Relaxed structures from a DFT study of an adlayer of Cp on Ir(100)

They can include metastable forms and reference structures, such as a clean host or a free molecule. Learned potentials proposed many of the starting structures, and made any amorphous part.

A slab (C35H35Ir125), relaxed in rev-vdW-DF2 with the first 75 atoms held:
195
Lattice="13.643 0 0 0 13.643 0 0 0 27.5" pbc="T T F"
Ir 0 0 6
Ir 2.729 0 6
Ir 5.457 0 6
Ir 8.186 0 6
Ir 10.914 0 6
Ir 0 2.729 6
Ir 2.729 2.729 6
Ir 5.457 2.729 6
Ir 8.186 2.729 6
Ir 10.914 2.729 6
Ir 0 5.457 6
Ir 2.729 5.457 6
Ir 5.457 5.457 6
Ir 8.186 5.457 6
Ir 10.914 5.457 6
Ir 0 8.186 6
Ir 2.729 8.186 6
Ir 5.457 8.186 6
Ir 8.186 8.186 6
Ir 10.914 8.186 6
Ir 0 10.914 6
Ir 2.729 10.914 6
Ir 5.457 10.914 6
Ir 8.186 10.914 6
Ir 10.914 10.914 6
Ir 1.364 1.364 7.929
Ir 4.093 1.364 7.929
Ir 6.822 1.364 7.929
Ir 9.55 1.364 7.929
Ir 12.279 1.364 7.929
Ir 1.364 4.093 7.929
Ir 4.093 4.093 7.929
Ir 6.822 4.093 7.929
Ir 9.55 4.093 7.929
Ir 12.279 4.093 7.929
Ir 1.364 6.822 7.929
Ir 4.093 6.822 7.929
Ir 6.822 6.822 7.929
Ir 9.55 6.822 7.929
Ir 12.279 6.822 7.929
Ir 1.364 9.55 7.929
Ir 4.093 9.55 7.929
Ir 6.822 9.55 7.929
Ir 9.55 9.55 7.929
Ir 12.279 9.55 7.929
Ir 1.364 12.279 7.929
Ir 4.093 12.279 7.929
Ir 6.822 12.279 7.929
Ir 9.55 12.279 7.929
Ir 12.279 12.279 7.929
Ir 0 0 9.859
Ir 2.729 0 9.859
Ir 5.457 0 9.859
Ir 8.186 0 9.859
Ir 10.914 0 9.859
Ir 0 2.729 9.859
Ir 2.729 2.729 9.859
Ir 5.457 2.729 9.859
Ir 8.186 2.729 9.859
Ir 10.914 2.729 9.859
Ir 0 5.457 9.859
Ir 2.729 5.457 9.859
Ir 5.457 5.457 9.859
Ir 8.186 5.457 9.859
Ir 10.914 5.457 9.859
Ir 0 8.186 9.859
Ir 2.729 8.186 9.859
Ir 5.457 8.186 9.859
Ir 8.186 8.186 9.859
Ir 10.914 8.186 9.859
Ir 0 10.914 9.859
Ir 2.729 10.914 9.859
Ir 5.457 10.914 9.859
Ir 8.186 10.914 9.859
Ir 10.914 10.914 9.859
Ir 6.835 1.35 11.773
Ir 1.359 1.378 11.797
Ir 4.088 1.367 11.809
Ir 9.569 1.381 11.81
Ir 12.292 1.398 11.82
Ir 1.372 4.097 11.838
Ir 6.816 4.074 11.797
Ir 9.577 4.075 11.785
Ir 12.302 4.085 11.797
Ir 1.36 6.828 11.842
Ir 4.083 6.811 11.847
Ir 6.792 6.823 11.798
Ir 9.546 6.827 11.785
Ir 12.283 6.847 11.79
Ir 4.102 9.529 11.812
Ir 6.81 9.52 11.812
Ir 9.527 9.53 11.811
Ir 1.365 9.552 11.809
Ir 12.259 9.568 11.774
Ir 1.36 12.274 11.811
Ir 4.092 12.284 11.804
Ir 6.827 12.278 11.794
Ir 9.549 12.28 11.812
Ir 12.273 12.284 11.795
Ir 4.097 4.096 11.859
Ir 10.937 0.023 13.601
Ir 13.619 0.031 13.644
Ir 8.162 2.71 13.639
Ir 8.211 5.423 13.568
Ir 0.01 5.504 13.63
Ir 10.886 5.486 13.612
Ir 10.929 8.2 13.637
Ir 5.477 10.902 13.633
Ir 8.162 10.892 13.6
Ir 13.603 10.921 13.633
Ir 5.487 13.636 13.627
Ir 2.722 2.692 13.667
Ir 5.486 2.664 13.677
Ir 5.468 5.403 13.693
Ir 2.727 8.213 13.661
Ir 8.222 8.164 13.719
Ir 13.605 8.253 13.676
Ir 2.689 10.93 13.708
Ir 10.848 10.973 13.73
Ir 2.761 13.634 13.687
Ir 8.25 13.58 13.738
Ir 10.861 2.731 13.762
Ir 2.726 5.475 13.752
Ir 5.41 8.201 13.886
Ir 0.051 2.783 13.955
C 12.337 5.328 15.481
C 6.048 0.38 15.634
C 6.116 1.892 15.617
C 7.579 2.249 15.642
C 12.996 4.009 15.632
C 10.888 5.127 15.645
C 6.547 5.47 15.602
C 8.007 5.661 15.617
C 5.915 6.779 15.648
C 11.481 8.637 15.648
C 3.166 8.896 15.644
C 12.945 8.996 15.619
C 4.988 10.517 15.649
C 13.011 10.51 15.635
C 0.408 0.449 15.665
C 2.784 0.598 15.733
C 0.805 1.886 15.731
C 2.299 1.987 15.662
H 1.807 4.41 15.695
C 8.271 7.118 15.668
C 7.001 7.802 15.688
C 4.647 9.067 15.687
C 3.701 11.201 15.726
C 1.657 13.349 15.705
C 8.337 0.987 15.76
C 11.908 3.002 15.759
C 10.642 3.671 15.752
C 10.723 9.897 15.758
C 2.621 10.257 15.752
C 11.62 11.011 15.759
C 7.437 13.519 15.76
C 2.479 5.252 15.922
H 12.761 6.197 15.986
H 1.671 12.321 16.033
H 9.363 0.946 16.127
H 9.692 9.937 16.11
H 3.644 12.21 16.102
H 3.715 0.377 16.245
H 6.127 4.642 16.171
H 8.596 4.98 16.228
H 5.011 6.83 16.248
H 9.133 7.519 16.203
H 6.917 8.744 16.222
H 1.671 10.433 16.244
H 11.391 11.973 16.221
H 7.663 12.553 16.215
H 13.218 0.105 16.292
H 12.045 2.045 16.257
H 7.861 3.087 16.289
H 9.778 3.268 16.275
H 10.337 5.836 16.263
H 11.184 7.796 16.288
H 2.751 8.123 16.298
H 5.805 10.873 16.292
H 0.074 10.98 16.33
H 5.333 13.55 16.318
H 5.479 2.394 16.361
H 2.767 2.698 16.351
H 4.309 4.032 16.419
H 0.134 4.057 16.392
H 13.587 8.499 16.362
H 0.899 6.771 16.493
H 0.405 2.371 16.626
H 5.077 8.572 16.56
C 3.619 4.802 16.745
C 1.796 6.236 16.784
C 3.61 5.456 17.944
C 2.463 6.345 17.973
H 4.321 5.319 18.76
H 2.182 6.983 18.812

A slab (C35H35Ir125), relaxed in rev-vdW-DF2 with the first 75 atoms held:
195
Lattice="13.643 0 0 0 13.643 0 0 0 27.5" pbc="T T F"
Ir 0 0 6
Ir 2.729 0 6
Ir 5.457 0 6
Ir 8.186 0 6
Ir 10.914 0 6
Ir 0 2.729 6
Ir 2.729 2.729 6
Ir 5.457 2.729 6
Ir 8.186 2.729 6
Ir 10.914 2.729 6
Ir 0 5.457 6
Ir 2.729 5.457 6
Ir 5.457 5.457 6
Ir 8.186 5.457 6
Ir 10.914 5.457 6
Ir 0 8.186 6
Ir 2.729 8.186 6
Ir 5.457 8.186 6
Ir 8.186 8.186 6
Ir 10.914 8.186 6
Ir 0 10.914 6
Ir 2.729 10.914 6
Ir 5.457 10.914 6
Ir 8.186 10.914 6
Ir 10.914 10.914 6
Ir 1.364 1.364 7.929
Ir 4.093 1.364 7.929
Ir 6.822 1.364 7.929
Ir 9.55 1.364 7.929
Ir 12.279 1.364 7.929
Ir 1.364 4.093 7.929
Ir 4.093 4.093 7.929
Ir 6.822 4.093 7.929
Ir 9.55 4.093 7.929
Ir 12.279 4.093 7.929
Ir 1.364 6.822 7.929
Ir 4.093 6.822 7.929
Ir 6.822 6.822 7.929
Ir 9.55 6.822 7.929
Ir 12.279 6.822 7.929
Ir 1.364 9.55 7.929
Ir 4.093 9.55 7.929
Ir 6.822 9.55 7.929
Ir 9.55 9.55 7.929
Ir 12.279 9.55 7.929
Ir 1.364 12.279 7.929
Ir 4.093 12.279 7.929
Ir 6.822 12.279 7.929
Ir 9.55 12.279 7.929
Ir 12.279 12.279 7.929
Ir 0 0 9.859
Ir 2.729 0 9.859
Ir 5.457 0 9.859
Ir 8.186 0 9.859
Ir 10.914 0 9.859
Ir 0 2.729 9.859
Ir 2.729 2.729 9.859
Ir 5.457 2.729 9.859
Ir 8.186 2.729 9.859
Ir 10.914 2.729 9.859
Ir 0 5.457 9.859
Ir 2.729 5.457 9.859
Ir 5.457 5.457 9.859
Ir 8.186 5.457 9.859
Ir 10.914 5.457 9.859
Ir 0 8.186 9.859
Ir 2.729 8.186 9.859
Ir 5.457 8.186 9.859
Ir 8.186 8.186 9.859
Ir 10.914 8.186 9.859
Ir 0 10.914 9.859
Ir 2.729 10.914 9.859
Ir 5.457 10.914 9.859
Ir 8.186 10.914 9.859
Ir 10.914 10.914 9.859
Ir 1.395 1.349 11.842
Ir 9.572 1.346 11.809
Ir 4.109 1.352 11.829
Ir 6.827 1.362 11.809
Ir 12.291 1.359 11.802
Ir 1.371 4.072 11.825
Ir 4.101 4.092 11.82
Ir 6.825 4.116 11.795
Ir 9.569 4.101 11.807
Ir 12.289 4.093 11.8
Ir 1.366 6.81 11.797
Ir 4.098 6.825 11.769
Ir 6.822 6.841 11.8
Ir 9.548 6.837 11.811
Ir 12.274 6.808 11.773
Ir 1.361 9.546 11.808
Ir 12.271 9.541 11.786
Ir 4.075 9.57 11.799
Ir 6.807 9.572 11.816
Ir 9.533 9.551 11.824
Ir 1.378 12.288 11.814
Ir 4.086 12.316 11.85
Ir 6.814 12.289 11.832
Ir 9.532 12.269 11.837
Ir 12.271 12.282 11.767
Ir 10.961 2.723 13.601
Ir 5.509 2.753 13.637
Ir 0.003 5.464 13.634
Ir 2.721 5.47 13.635
Ir 8.188 5.486 13.595
Ir 13.616 8.15 13.649
Ir 2.744 8.157 13.641
Ir 5.428 8.181 13.636
Ir 10.949 8.176 13.636
Ir 10.934 10.885 13.635
Ir 13.603 10.908 13.628
Ir 13.603 13.583 13.636
Ir 8.177 0.021 13.661
Ir 10.896 0.022 13.716
Ir 0.011 2.713 13.688
Ir 2.786 2.761 13.671
Ir 8.289 2.807 13.728
Ir 10.882 5.419 13.747
Ir 5.506 5.456 13.691
Ir 8.143 8.174 13.696
Ir 2.677 10.85 13.676
Ir 5.433 10.865 13.71
Ir 8.132 10.913 13.698
Ir 5.525 0.098 13.838
Ir 2.632 0.074 13.886
C 1.84 1.335 15.589
C 6.216 2.525 15.634
C 13.234 6.028 15.641
C 3.042 6.124 15.632
C 13.003 7.513 15.613
C 3.38 7.574 15.609
C 4.885 7.666 15.628
C 11.511 7.714 15.65
H 9.312 8.253 15.646
H 9.307 10.708 15.591
C 12.986 11.438 15.609
C 2.741 12.12 15.649
C 5.104 12.169 15.571
C 13.118 12.935 15.622
C 3.888 13.043 15.615
C 7.813 0.689 15.655
C 6.343 1.03 15.66
C 0.503 2.091 15.679
C 4.297 5.378 15.698
C 5.407 6.281 15.705
C 3.211 10.746 15.706
C 4.686 10.776 15.688
C 11.52 11.146 15.664
C 10.815 12.43 15.742
C 11.749 13.508 15.729
C 8.529 1.983 15.756
C 2.823 2.436 15.826
C 7.59 3.067 15.752
C 11.914 5.376 15.761
C 10.889 6.37 15.767
C 8.351 8.752 15.843
C 8.35 10.226 15.836
H 13.285 1.521 16.019
H 4.35 4.353 16.034
H 3.831 2.141 16.116
H 9.551 2.062 16.131
H 11.791 4.366 16.149
H 1.798 12.367 16.123
H 5.998 12.423 16.13
H 9.8 12.527 16.115
H 11.549 0.81 16.239
H 7.799 4.056 16.166
H 2.191 5.797 16.225
H 6.358 6.05 16.183
H 9.902 6.221 16.207
H 3.908 0.219 16.335
H 5.483 2.951 16.331
H 0.4 5.65 16.268
H 13.596 8.118 16.315
H 2.833 8.195 16.328
H 5.344 8.383 16.308
H 11.143 8.491 16.33
H 2.647 10.017 16.288
H 5.278 10.116 16.316
H 11.17 10.321 16.288
H 13.627 10.875 16.305
H 0.223 13.339 16.307
H 8.122 13.533 16.345
H 1.891 0.58 16.399
H 5.785 0.589 16.493
C 0.794 3.201 16.6
C 2.131 3.391 16.701
C 7.642 8.355 17.016
C 7.647 10.641 17.001
H 0.023 3.741 17.147
H 7.507 11.669 17.334
H 2.628 4.104 17.355
H 7.513 7.331 17.362
C 7.222 9.502 17.706
H 6.686 9.509 18.656

A slab (C35H35Ir125), relaxed in rev-vdW-DF2 with the first 75 atoms held:
195
Lattice="13.643 0 0 0 13.643 0 0 0 27.5" pbc="T T F"
Ir 0 0 6
Ir 2.729 0 6
Ir 5.457 0 6
Ir 8.186 0 6
Ir 10.914 0 6
Ir 0 2.729 6
Ir 2.729 2.729 6
Ir 5.457 2.729 6
Ir 8.186 2.729 6
Ir 10.914 2.729 6
Ir 0 5.457 6
Ir 2.729 5.457 6
Ir 5.457 5.457 6
Ir 8.186 5.457 6
Ir 10.914 5.457 6
Ir 0 8.186 6
Ir 2.729 8.186 6
Ir 5.457 8.186 6
Ir 8.186 8.186 6
Ir 10.914 8.186 6
Ir 0 10.914 6
Ir 2.729 10.914 6
Ir 5.457 10.914 6
Ir 8.186 10.914 6
Ir 10.914 10.914 6
Ir 1.364 1.364 7.929
Ir 4.093 1.364 7.929
Ir 6.822 1.364 7.929
Ir 9.55 1.364 7.929
Ir 12.279 1.364 7.929
Ir 1.364 4.093 7.929
Ir 4.093 4.093 7.929
Ir 6.822 4.093 7.929
Ir 9.55 4.093 7.929
Ir 12.279 4.093 7.929
Ir 1.364 6.822 7.929
Ir 4.093 6.822 7.929
Ir 6.822 6.822 7.929
Ir 9.55 6.822 7.929
Ir 12.279 6.822 7.929
Ir 1.364 9.55 7.929
Ir 4.093 9.55 7.929
Ir 6.822 9.55 7.929
Ir 9.55 9.55 7.929
Ir 12.279 9.55 7.929
Ir 1.364 12.279 7.929
Ir 4.093 12.279 7.929
Ir 6.822 12.279 7.929
Ir 9.55 12.279 7.929
Ir 12.279 12.279 7.929
Ir 0 0 9.859
Ir 2.729 0 9.859
Ir 5.457 0 9.859
Ir 8.186 0 9.859
Ir 10.914 0 9.859
Ir 0 2.729 9.859
Ir 2.729 2.729 9.859
Ir 5.457 2.729 9.859
Ir 8.186 2.729 9.859
Ir 10.914 2.729 9.859
Ir 0 5.457 9.859
Ir 2.729 5.457 9.859
Ir 5.457 5.457 9.859
Ir 8.186 5.457 9.859
Ir 10.914 5.457 9.859
Ir 0 8.186 9.859
Ir 2.729 8.186 9.859
Ir 5.457 8.186 9.859
Ir 8.186 8.186 9.859
Ir 10.914 8.186 9.859
Ir 0 10.914 9.859
Ir 2.729 10.914 9.859
Ir 5.457 10.914 9.859
Ir 8.186 10.914 9.859
Ir 10.914 10.914 9.859
Ir 6.835 1.35 11.773
Ir 1.359 1.378 11.797
Ir 4.088 1.367 11.809
Ir 9.569 1.381 11.81
Ir 12.292 1.398 11.82
Ir 1.372 4.097 11.838
Ir 6.816 4.074 11.797
Ir 9.577 4.075 11.785
Ir 12.302 4.085 11.797
Ir 1.36 6.827 11.842
Ir 4.083 6.811 11.846
Ir 6.792 6.823 11.798
Ir 9.546 6.827 11.785
Ir 12.283 6.847 11.79
Ir 4.102 9.529 11.812
Ir 6.81 9.52 11.812
Ir 9.527 9.53 11.811
Ir 1.366 9.552 11.809
Ir 12.26 9.568 11.774
Ir 1.36 12.274 11.811
Ir 4.092 12.284 11.804
Ir 6.828 12.278 11.794
Ir 9.549 12.28 11.812
Ir 12.273 12.283 11.796
Ir 4.096 4.096 11.859
Ir 10.937 0.023 13.601
Ir 13.619 0.031 13.644
Ir 8.162 2.71 13.639
Ir 8.211 5.423 13.568
Ir 0.01 5.504 13.63
Ir 10.886 5.486 13.612
Ir 10.929 8.2 13.637
Ir 5.477 10.902 13.633
Ir 8.162 10.892 13.6
Ir 13.603 10.921 13.633
Ir 5.487 13.636 13.627
Ir 2.722 2.692 13.667
Ir 5.486 2.664 13.677
Ir 5.468 5.404 13.692
Ir 2.727 8.213 13.661
Ir 8.222 8.164 13.72
Ir 13.606 8.253 13.676
Ir 2.69 10.93 13.709
Ir 10.848 10.973 13.73
Ir 2.761 13.634 13.687
Ir 8.25 13.58 13.738
Ir 10.861 2.731 13.762
Ir 2.726 5.475 13.752
Ir 5.41 8.201 13.886
Ir 0.05 2.782 13.955
C 12.338 5.328 15.481
C 6.047 0.381 15.634
C 6.116 1.893 15.618
C 7.578 2.249 15.642
C 12.995 4.008 15.632
C 10.889 5.128 15.645
C 6.549 5.473 15.6
C 8.009 5.663 15.617
C 5.918 6.783 15.648
C 11.483 8.636 15.648
C 3.167 8.895 15.644
C 12.946 8.996 15.619
C 4.987 10.519 15.649
C 13.011 10.51 15.635
C 0.407 0.448 15.665
C 2.783 0.597 15.733
C 0.804 1.885 15.731
C 2.298 1.986 15.662
H 1.806 4.41 15.695
C 8.274 7.12 15.67
C 7.005 7.804 15.69
C 4.648 9.068 15.687
C 3.7 11.201 15.726
C 1.656 13.348 15.705
C 8.337 0.987 15.76
C 11.907 3.001 15.759
C 10.642 3.672 15.751
C 10.724 9.896 15.758
C 2.621 10.256 15.752
C 11.62 11.011 15.759
C 7.437 13.52 15.76
C 2.479 5.251 15.923
H 12.763 6.196 15.986
H 1.67 12.32 16.032
H 9.362 0.947 16.127
H 9.693 9.935 16.11
H 3.643 12.21 16.102
H 3.714 0.377 16.245
H 6.129 4.646 16.17
H 8.597 4.981 16.229
H 5.015 6.833 16.249
H 9.137 7.52 16.204
H 6.92 8.748 16.222
H 1.671 10.431 16.244
H 11.391 11.972 16.222
H 7.663 12.554 16.215
H 13.217 0.104 16.291
H 12.043 2.044 16.257
H 7.86 3.088 16.289
H 9.777 3.27 16.274
H 10.339 5.837 16.263
H 11.186 7.795 16.288
H 2.753 8.121 16.298
H 5.804 10.875 16.292
H 0.074 10.981 16.33
H 5.333 13.55 16.318
H 5.479 2.394 16.362
H 2.766 2.697 16.352
H 4.311 4.03 16.411
H 0.133 4.055 16.393
H 13.589 8.499 16.361
H 0.901 6.769 16.502
H 0.404 2.369 16.626
H 5.079 8.575 16.56
C 3.622 4.8 16.741
C 1.8 6.234 16.789
C 3.618 5.453 17.941
C 2.471 6.342 17.975
H 4.331 5.314 18.754
H 2.192 6.978 18.816

A slab (C40H40Ir125), relaxed in rev-vdW-DF2 with the first 75 atoms held:
205
Lattice="13.643 0 0 0 13.643 0 0 0 27.5" pbc="T T F"
Ir 0 0 6
Ir 2.729 0 6
Ir 5.457 0 6
Ir 8.186 0 6
Ir 10.914 0 6
Ir 0 2.729 6
Ir 2.729 2.729 6
Ir 5.457 2.729 6
Ir 8.186 2.729 6
Ir 10.914 2.729 6
Ir 0 5.457 6
Ir 2.729 5.457 6
Ir 5.457 5.457 6
Ir 8.186 5.457 6
Ir 10.914 5.457 6
Ir 0 8.186 6
Ir 2.729 8.186 6
Ir 5.457 8.186 6
Ir 8.186 8.186 6
Ir 10.914 8.186 6
Ir 0 10.914 6
Ir 2.729 10.914 6
Ir 5.457 10.914 6
Ir 8.186 10.914 6
Ir 10.914 10.914 6
Ir 1.364 1.364 7.929
Ir 4.093 1.364 7.929
Ir 6.822 1.364 7.929
Ir 9.55 1.364 7.929
Ir 12.279 1.364 7.929
Ir 1.364 4.093 7.929
Ir 4.093 4.093 7.929
Ir 6.822 4.093 7.929
Ir 9.55 4.093 7.929
Ir 12.279 4.093 7.929
Ir 1.364 6.822 7.929
Ir 4.093 6.822 7.929
Ir 6.822 6.822 7.929
Ir 9.55 6.822 7.929
Ir 12.279 6.822 7.929
Ir 1.364 9.55 7.929
Ir 4.093 9.55 7.929
Ir 6.822 9.55 7.929
Ir 9.55 9.55 7.929
Ir 12.279 9.55 7.929
Ir 1.364 12.279 7.929
Ir 4.093 12.279 7.929
Ir 6.822 12.279 7.929
Ir 9.55 12.279 7.929
Ir 12.279 12.279 7.929
Ir 0 0 9.859
Ir 2.729 0 9.859
Ir 5.457 0 9.859
Ir 8.186 0 9.859
Ir 10.914 0 9.859
Ir 0 2.729 9.859
Ir 2.729 2.729 9.859
Ir 5.457 2.729 9.859
Ir 8.186 2.729 9.859
Ir 10.914 2.729 9.859
Ir 0 5.457 9.859
Ir 2.729 5.457 9.859
Ir 5.457 5.457 9.859
Ir 8.186 5.457 9.859
Ir 10.914 5.457 9.859
Ir 0 8.186 9.859
Ir 2.729 8.186 9.859
Ir 5.457 8.186 9.859
Ir 8.186 8.186 9.859
Ir 10.914 8.186 9.859
Ir 0 10.914 9.859
Ir 2.729 10.914 9.859
Ir 5.457 10.914 9.859
Ir 8.186 10.914 9.859
Ir 10.914 10.914 9.859
Ir 1.381 1.359 11.813
Ir 6.798 1.375 11.834
Ir 9.571 1.38 11.798
Ir 12.298 1.36 11.802
Ir 1.365 4.096 11.788
Ir 4.106 4.08 11.767
Ir 6.817 4.093 11.8
Ir 9.568 4.104 11.798
Ir 12.271 4.112 11.795
Ir 1.341 6.815 11.809
Ir 4.103 6.848 11.814
Ir 6.806 6.84 11.825
Ir 9.555 6.816 11.807
Ir 12.264 6.818 11.836
Ir 1.351 9.532 11.774
Ir 4.094 9.55 11.823
Ir 6.812 9.538 11.824
Ir 9.54 9.555 11.812
Ir 12.25 9.557 11.826
Ir 1.362 12.28 11.805
Ir 4.082 12.297 11.835
Ir 6.815 12.296 11.812
Ir 9.553 12.283 11.769
Ir 12.283 12.282 11.809
Ir 4.1 1.341 11.863
Ir 8.231 0.013 13.64
Ir 10.917 0.024 13.62
Ir 0.051 2.732 13.632
Ir 8.212 2.736 13.607
Ir 2.742 2.774 13.65
Ir 8.195 5.438 13.628
Ir 2.77 5.455 13.623
Ir 5.445 5.469 13.604
Ir 2.68 8.185 13.64
Ir 0.022 10.906 13.625
Ir 5.461 10.925 13.608
Ir 5.514 2.717 13.74
Ir 10.894 2.712 13.651
Ir 0.068 5.448 13.705
Ir 13.596 8.149 13.71
Ir 8.134 8.23 13.702
Ir 10.857 8.171 13.668
Ir 2.705 10.869 13.669
Ir 10.911 10.896 13.708
Ir 8.187 10.965 13.656
Ir 0.008 13.588 13.669
Ir 2.712 13.598 13.731
Ir 5.5 13.603 13.74
Ir 5.405 8.225 13.776
Ir 10.872 5.466 13.924
H 13.54 1.014 15.46
C 12.259 2.876 15.519
H 2.385 1.236 15.649
C 3.169 3.506 15.639
C 11.475 4.119 15.614
C 3.454 4.975 15.586
C 4.949 5.119 15.608
C 10.158 7.74 15.65
C 2.075 8.667 15.63
C 2.025 10.172 15.615
C 0.576 10.536 15.633
C 8.758 11.626 15.636
C 8.942 13.115 15.591
C 10.407 13.386 15.64
C 4.461 2.821 15.742
C 0.046 3.216 15.658
C 5.523 3.775 15.728
C 0.164 4.684 15.706
C 12.467 5.229 15.69
C 8.556 5.897 15.655
C 10.002 6.252 15.706
C 7.851 7.169 15.72
C 0.685 8.173 15.743
C 8.777 8.262 15.744
C 13.445 9.299 15.728
H 4.313 9.374 15.731
C 10.117 11.035 15.735
C 11.081 12.088 15.704
C 1.974 0.225 15.842
H 4.465 0.222 15.767
C 0.501 0.194 15.889
C 5.497 13.487 15.905
H 11.898 1.983 16.03
H 6.824 7.229 16.042
C 5.122 8.679 15.989
H 12.106 11.972 16.032
H 12.417 9.287 16.079
H 6.713 10.223 16.081
H 6.507 3.615 16.166
H 5.388 5.912 16.215
H 12.279 6.173 16.192
H 8.533 9.2 16.223
H 0.28 11.391 16.236
H 8.312 0.058 16.265
H 10.763 0.566 16.269
H 4.536 1.87 16.252
H 0.667 2.589 16.301
H 2.387 3.178 16.328
H 10.621 4.058 16.287
H 8.206 5.067 16.284
H 0.952 5.162 16.29
H 2.886 5.614 16.276
H 0.459 7.242 16.261
H 2.79 8.209 16.306
H 10.316 10.107 16.264
H 7.998 11.295 16.349
H 4.734 11.413 16.33
H 10.897 8.147 16.359
H 2.655 10.693 16.351
H 6.686 1.689 16.533
H 10.493 5.837 16.589
C 6.222 9.426 16.616
C 5.38 12.225 16.65
C 6.317 0.703 16.792
H 3.904 7.024 17.031
C 4.731 7.722 17.061
C 0.117 13.311 17.138
C 2.402 13.271 17.093
H 3.428 13.129 17.42
H 12.745 13.252 17.528
C 6.602 0.018 17.94
C 6.457 8.982 17.881
C 6.021 12.34 17.853
C 1.286 12.971 17.862
C 5.519 7.916 18.16
H 7.21 9.36 18.574
H 6.049 11.583 18.634
H 7.188 0.396 18.779
H 1.307 12.565 18.873
H 5.434 7.377 19.104
